First-principles data

According to r2SCAN, Ga2VO4(AsO4) in Amm2 has a volume of 11 Å3/atom.
At the HSE06 level, monoclinic CdCu₂SeSnTe₃ in Cm, No. 8 shows a calculated bandgap energy of 0.7 eV.
At the r2SCAN level, H at an interstitial site (Hᵢ) in tetragonal ordered ReAlGe₀.₅Si₀.₅ in P4mm, No. 99 shows a difference in total cell magnetic moment (with minus without one interstitial H atom) of 0.00 μ_B.
According to r2SCAN, orthorhombic magnesium tantalum molybdenum nitride Mg₂Ta₂Mo₃N₈ in Cmcm, No. 63 has a calculated density of 8.70 g/cm³, a ΔE vs. competing phases of 42 meV atom⁻¹, a cohesive energy per atom of 6.00 eV/atom and an electronic density of states at the Fermi level N(EF) of 0.01 per eV per atom.
According to r2SCAN, LuSiO3 in P41212 has a bulk modulus B0 of 164 GPa.
At the r²SCAN+rVV10 level, CsTaW3S8 in P-6m2 shows a calculated density of 5.81 g/cm³ and a cohesive energy per atom of 5.63 eV/atom.
According to r2SCAN, the (021) surface plane of orthorhombic zirconium aluminum silicide Zr₃AlSi₅ in Cmcm, No. 63 has a surface energy γ of 1.6 J/m².
According to r2SCAN, orthorhombic ThNi intermetallic in Cmcm, No. 63 has a calculated density of 11.20 g/cm³, a ΔE vs. competing phases of 5 meV atom⁻¹, a cohesive energy per atom of 5.68 eV/atom and an electronic density of states at the Fermi level N(EF) of 0.70 per eV per atom.
According to a learned potential, on a structure that the potential relaxed and DFT didn't, AlZr2SiSe2 in P-4m2 has a volume after relaxation with a machine-learning interatomic potential instead of DFT of 18.64 Å3/atom, a formation energy from a machine-learning potential on its own relaxed structure without DFT relaxation of -1.142 eV/atom and a ML-potential decomposition energy (negative if stable, structure relaxed by the potential and not by DFT) of 26 meV atom⁻¹.
At the r²SCAN+rVV10 level, the (100) surface plane of orthorhombic cesium magnesium selenide Cs₂MgSe₂ in Ibam, No. 72 shows a surface energy γ of 0.3 J/m².
According to r2SCAN, beta-AlGaO₃ has an elastic shear modulus of 94 GPa and a modulus of elasticity of 244 GPa.
At the r2SCAN level, the (150) surface plane of orthorhombic BaOSZn in Cmcm, No. 63 shows a surface energy γ of 0.6 J/m².